Calculated properties

Calculations on Ni$_{\mathrm{Zn}}$ in YSc$_2$Zn [P4/mmm, #123] (1 in 8) with DFT-r2SCAN yield a density of states within about 0.4 eV of the Fermi energy of 1.169 states/eV per atom.
Calculations on Si substituting for Ge (next to 1 Ni, 3 Ru and 5 Ti) in Ti2RuNiGe2 [Pmn21] (1 in 8) with DFT-HSE06 yield a density of states within about 0.4 eV of the Fermi energy of 0.471 states/eV per atom.
With HSE06+D3(BJ), we obtain for V$_{\mathrm{Ti}}^{0}$ in TiTe [P4/nmm, #129] (32-atom cell) a density of states within about 0.4 eV of the Fermi energy of 0.366 states/eV per atom.
With mBEEF, we obtain for SrAgAl$_6$ [P4/mmm, #123] a density of states within about 0.4 eV of the Fermi energy of 0.261 states/eV per atom.
With optB88-vdW, we obtain for La$_4$SbAs$_2$Te [P2/m, #10] a density of states within about 0.4 eV of the Fermi energy of 0.297 states/eV per atom.
Calculations on ScTiCu$_4$In$_2$ [P4/mmm, #123] with DFT (LDA) yield a density of states within about 0.4 eV of the Fermi energy of 0.650 states/eV per atom.
Calculations on Pd substituting for Au (next to 8 Au and 4 Cu) in Au4Cu [I4/mmm] (1 in 20) with r²SCAN+SOC (remark: doubtful: the k-mesh, or the interpolation on it, may be too coarse) yield a density of states within about 0.4 eV of the Fermi energy of 0.265 states/eV per atom.
Calculations on Sc$_2$HfIr$_2$ [P-3m1, #164] with DFT-PBEsol yield a density of states within about 0.4 eV of the Fermi energy of 0.607 states/eV per atom.
Calculations on Nb substituting for Ta (site 5 of 5) in Ta5C2N3 [Cm] (1 in 15) with HSEsol+SOC yield a density of states within about 0.4 eV of the Fermi energy of 0.382 states/eV per atom.
Calculations on BaRh2Si2 [P21/c] with DFT-HSE06 yield a density of states within about 0.4 eV of the Fermi energy of 0.245 states/eV per atom.
With DFT-PBEsol, we obtain for a neutral Ru-on-Ge antisite in RuCo3Ge3Si [R3] (32-atom cell) a density of states within about 0.4 eV of the Fermi energy of 0.768 states/eV per atom, a net magnetic moment of the simulation cell (spin only) of 0.000 μ_B and a max. atomic spin moment m$_s$ of 0.000 μ_B.
With BLYP, we obtain for TiNbTa$_8$Mo$_2$ [P-1, #2] a density of states within about 0.4 eV of the Fermi energy of 1.138 states/eV per atom.